{"compound": "CaMg2LaAg4 intermetallic", "space_group": "#166", "system": "neutral Mg-on-La antisite defect, pure-element reservoirs, 32-atom supercell", "method": "r²SCAN", "defect formation energy [eV]": 0.71}
{"compound": "TaVN", "space_group": "P3m1", "system": "neutral N interstitial, 27-atom cell", "method": "r²SCAN", "largest shift of a host atom [Å]": 0.217}